Simulation summary

When H4Hg2N2BrCl (space group Pmm2, orthorhombic) ((001)-plane biaxial strain: +2.4%, cell clamped out of plane) is calculated with hybrid DFT (HSE06), the average nearest-neighbor distance is 1.543 angstrom, the minimum first-shell coordination distance d_min of H is 1.023 angstrom and the longest H bond length in the first coordination shell is 1.023 angstrom. When AuS2Cl (space group C222_1, orthorhombic) (at the lattice parameters of AuS2Br) is calculated with HSE06+D3, the average nearest-neighbor distance is 2.166 angstrom and the mean distance between the chlorine site and the 2 closest atoms is 2.490 angstrom. We ran DFT (r2SCAN) on SnGe2SeTe2 (space group P-3m1, trigonal) ((11-20)-plane biaxial strain: +3%, cell clamped out of plane) and found that its average nearest-neighbor distance is 2.991 angstrom, its minimum first-shell coordination distance d_min of Te is 3.036 angstrom and its longest Te bond length in the first coordination shell is 3.222 angstrom. We ran DFT (r2SCAN) on TaMo2 (space group Fd-3m) (on the lattice of TaV2) and found that its average nearest-neighbor distance is 2.657 angstrom and its mean distance between the molybdenum site and the 6 closest atoms is 2.513 angstrom. When InBP2 (space group P3m1, trigonal) ((0001)-plane biaxial strain: +1.5%, cell clamped out of plane) is calculated with DFT (r2SCAN), the average nearest-neighbor distance is 2.182 angstrom, the minimum first-shell coordination distance d_min of P is 1.959 angstrom and the longest P bond length in the first coordination shell is 2.486 angstrom. When Ru2Ba2AsPF2 (space group Imma, orthorhombic) (under +4.5% shear between [100] and [001]) is calculated with DFT (r2SCAN), the average nearest-neighbor distance is 2.472 angstrom, the minimum first-shell coordination distance d_min of As is 2.436 angstrom and the longest As bond length in the first coordination shell is 2.454 angstrom. We ran DFT (r2SCAN) on SrPtAl2 (space group P21/m) (on the lattice of SrFeAl2) and found that its average nearest-neighbor distance is 2.697 angstrom and its mean distance between the platinum site and the 6 closest atoms is 2.541 angstrom. When VCrO2 (vanadium chromium oxide) (space group R-3m, rhombohedral) (at the lattice parameters of VMoO2) is calculated with DFT (PBEsol), the average nearest-neighbor distance is 2.013 angstrom and the mean distance between the chromium site and the 2 closest atoms is 2.017 angstrom. We ran DFT (PBEsol) on Eu2SiN2O2 (space group P-3m1, trigonal) (at the lattice parameters of Eu2CN2O2) and found that its average nearest-neighbor distance is 1.944 angstrom and its mean distance between the silicon site and the 2 closest atoms is 1.588 angstrom. When NaSbSe2 (space group C2/c, monoclinic) (at the lattice parameters of NaSbS2) is calculated with DFT (PBEsol), the average nearest-neighbor distance is 2.742 angstrom and the mean distance between the selenium site and the 6 closest atoms is 2.847 angstrom. We ran hybrid DFT (HSE06) on LuCuO2 (space group R-3m) (-2.4% uniaxial strain along [1-100], other dimensions held) and found that its average nearest-neighbor distance is 1.920 angstrom, its minimum first-shell coordination distance d_min of Cu is 1.821 angstrom and its longest Cu bond length in the first coordination shell is 1.821 angstrom. When the Fe-Co-Pt compound Fe5Co2Pt (space group I-4m2, tetragonal) is calculated with DFT (PBEsol), the average nearest-neighbor distance is 2.441 angstrom, the a-axis lattice constant is 3.985 angstrom and the cell parameter along the c axis is 11.74 angstrom. We ran DFT (r2SCAN) on Pb2Sn3HgTe6 (lead tin mercury telluride) (space group C2/m, monoclinic) (-2.4% [010] uniaxial strain, lateral dimensions fixed) and found that its average nearest-neighbor distance is 3.118 angstrom, its minimum first-shell coordination distance d_min of Hg is 3.103 angstrom and its longest Hg bond length in the first coordination shell is 3.310 angstrom. When the Co-Cu-Al compound Co3CuAl4 (space group P4/mmm, tetragonal) (+2.4% [100] uniaxial strain, lateral dimensions fixed) is calculated with DFT (r2SCAN), the average nearest-neighbor distance is 2.477 angstrom, the minimum first-shell coordination distance d_min of Cu is 2.572 angstrom and the longest Cu bond length in the first coordination shell is 2.996 angstrom. We ran DFT (r2SCAN) on Ni2Ge (nickel germanide) (space group P6_3/mmc, hexagonal) (+1.6% [11-20] uniaxial strain, lateral dimensions fixed) and found that its average nearest-neighbor distance is 2.377 angstrom, its minimum first-shell coordination distance d_min of Ge is 2.308 angstrom and its longest Ge bond length in the first coordination shell is 2.654 angstrom. When WTiS3Se (space group P3m1, trigonal) (at the lattice parameters of NbWS3Se) is calculated with r2SCAN+D3(BJ), the average nearest-neighbor distance is 2.439 angstrom and the mean distance between the titanium site and the 6 closest atoms is 2.420 angstrom.